Calculations on GeO2 in Pa-3 with PET-OMAD-S (machine-learned potential) yield a bulk modulus of 259 GPa. In the lab, GeO2 (rutile type, P42/mnm) shows a bulk modulus of 250 GPa.

With DFT (LDA), we obtain for Zr2N2O in I4/mmm a bulk modulus of 164 GPa.

Calculations on Zn4Hg4Se3S5 in P1 with Stillinger-Weber (force field) yield a bulk modulus of 70 GPa.

Calculations on Ba3InO in Pm-3m with SevenNet-l3i5 (machine-learned potential) yield a bulk modulus of 27 GPa.

With PET-OMAD-S (machine-learned potential), we obtain for SnCd3S4 in P4/mmm a bulk modulus of 72 GPa.

With DFT-r2SCAN, we obtain for AlGaAsN in P3m1 a bulk modulus of 101 GPa.

Calculations on Hf4PbGe in I422 with DFT-HSE06 yield a bulk modulus of 127 GPa.

Calculations on LaMg2Sr in P4/mmm with DFT-PBEsol yield a bulk modulus of 27 GPa.

With DFT-r2SCAN, we obtain for Y2TeS in R3m a bulk modulus of 79 GPa.

Calculations on Ti2IrAl5 in C222 with DFT-PBEsol yield a bulk modulus of 139 GPa.

Calculations on CoAg5 in P4/mmm with PET-OMat-S (machine-learned potential) yield a bulk modulus of 96 GPa.

With DFT-PBEsol, we obtain for InRhIrZr in I-4m2 a bulk modulus of 202 GPa.

With DFT-PBEsol, we obtain for Ba4SSe3 in Pmmm a bulk modulus of 42 GPa.

With MACE-MPA-0 (machine-learned potential), we obtain for Ag2GeTe3 in Cmc2_1 a bulk modulus of 33 GPa.

With rVV10, we obtain for Ga2Au2Se3S in Pm a bulk modulus of 28 GPa.

Calculations on Al4PAs2Sb in R3m with PET-OMAD-S (machine-learned potential) yield a bulk modulus of 65 GPa.

With DFT-PBEsol, we obtain for AgBa2 in Amm2 a bulk modulus of 17 GPa.

Calculations on PdPtNiHf in Pmmm with SevenNet-l3i5 (machine-learned potential) yield a bulk modulus of 189 GPa.

Calculations on MoNbTa4 in Amm2 with DFT-PBEsol yield a bulk modulus of 214 GPa.

With SevenNet-l3i5+D3(BJ) (machine-learned potential), we obtain for PtZrO4 in I4_1md a bulk modulus of 216 GPa.

With PET-MAD-S 1.6 (machine-learned potential), we obtain for Zn5S2Se2Te in Imm2 a bulk modulus of 63 GPa.

With DFT-PBEsol, we obtain for LiIn2AsS2 in I-4m2 a bulk modulus of 43 GPa.

With PET-MAD-S 1.6 (machine-learned potential), we obtain for Zn2AuCa in R3m a bulk modulus of 51 GPa.

With DFT-PBEsol, we obtain for BaO3 in Aea2 a bulk modulus of 53 GPa.

With PET-OMat-S (machine-learned potential), we obtain for BiEu2Na3S6 in C2/m a bulk modulus of 41 GPa.

Calculations on BiScCa2O6 in R-3 with MACE-MPA-0+D3(BJ) (machine-learned potential) yield a bulk modulus of 135 GPa.

With DFT-PBEsol, we obtain for NiRuTa2 in P4/mmm a bulk modulus of 248 GPa.

Calculations on PtCoO2 in R-3m with PET-OMAD-S (machine-learned potential) yield a bulk modulus of 258 GPa.

Calculations on BiCuO2 in C2/m with MACE-MPA-0 (machine-learned potential) yield a bulk modulus of 50 GPa.

Calculations on CuMoHf2 in Fm-3m with PET-OMAD-S (machine-learned potential) yield a bulk modulus of 148 GPa.

With DFT-PBEsol, we obtain for CuPdYMg in F-43m a bulk modulus of 87 GPa.

With rev-vdW-DF2, we obtain for PtSn2Se6 in P-31m a bulk modulus of 33 GPa.